formula & symmetry & system & theory & remark & result \\
\hline
Fe3PtCo2 & Cmmm & - & MACE-MPA-0 (machine-learned potential) & doubtful: it relaxed to a cell whose proportions differ from the given one's by over 8% & GH 54.07 GPa; modulus of elasticity (Hill average) 147.6 GPa; Poisson's ratio (Voigt–Reuss–Hill average) 0.365; polycrystalline longitudinal sound velocity 4.888 km/s; transverse sound velocity vt of the polycrystalline aggregate 2.255 km/s; Debye temperature from elastic constants 325.9 K \\
In2SnTe2S3 & P1 & - & r2SCAN & - & electron band mass 0.29 m₀ \\
ZnSnO2 & I4mm & - & MACE-MPA-0 (machine-learned potential) & - & V/N 16 Å³/atom \\
Sc2Zn2Sn & Cmmm & - & LDA & - & near-Fermi-level density of states (DOS, window half-width ≈ 0.2 eV) 0.906 states/eV per atom \\
Zn6Se5Te & P3m1 & - & PBEsol & without LO-TO splitting & highest phonon wavenumber at q = 0 (without LO–TO splitting) 241 cm⁻¹ \\
EuCa3Zn2 & P4mm & - & PBEsol & - & elastic stiffness constant C33 42.33 GPa; elastic stiffness constant C44 19.23 GPa; maximum site-projected spin moment 6.866 Bohr magnetons; Poisson's ratio (Voigt–Reuss–Hill average) 0.217; polycrystalline longitudinal sound velocity 3.659 km/s; transverse sound velocity vt of the polycrystalline aggregate 2.199 km/s \\
KPH2 & Imm2 & - & PBEsol & - & V/N 20 Å³/atom \\
Cd2Ge2AsP3 & C2 & -1% uniaxial strain along [100] & DD-r2SCANH & - & calculated direct band gap 1.365 eV \\
In2Ga2AlN5 & R3m & - & PET-OMat-S (machine-learned potential) & - & lowest zone-center optical phonon frequency (negative if imaginary) 62.27 cm⁻¹ \\
Rb3O4F & I4/mmm & - & r2SCAN & without LO-TO splitting & highest phonon wavenumber at q = 0 (without LO–TO splitting) 1220 cm⁻¹ \\
BeZnCdTe3 & Cc & - & DD-RSH-CAM+SOC & - & calculated direct band gap 2.509 eV \\
GeHf3O8 & P2/m & - & PET-OMAD-S (machine-learned potential) & - & lowest zone-center optical phonon frequency (negative if imaginary) 81.80 cm⁻¹ \\